Computed values

When the band of the twist of CH2 bonded to C and Si (mixed with the rock of CH3 bonded to C; the higher in wavenumber of 2 such; one mode per cell) at the reacting site after the step O-H* + Si(nPr)(OMe)3 → O-Si(nPr)(OMe)2* + MeOH on OH-terminated α-cristobalite SiO$_{2}$(101) with 4.9 single Si-OH groups per nm² (1.6 nm² cell) is calculated with r2SCAN+rVV10 (remark: not checked against measurements; the product may have lower forms), the absolute IR intensity A per cell (E-field perpendicular to the surface) is 0.1 km/mol.